Calculated properties

Sc4Se3STe2 (C2, no. 5) was studied in DFT-LDA (remark: doubtful: the gap is so narrow that the bands may be inverted), where its CBM effective mass equals 0.39 m0.

Within r²SCAN, K2TeO3 (Cc) is found to have a CBM effective mass of 1.51 m0.

Within DFT-LDA, aluminium thiophosphate (I-4, no. 82) is found to have a CBM effective mass of 0.63 m0.

Within r²SCAN+D3(BJ), ordered SiS0.5Se1.5 (Cm, no. 8) is found to have a CBM effective mass of 0.78 m0.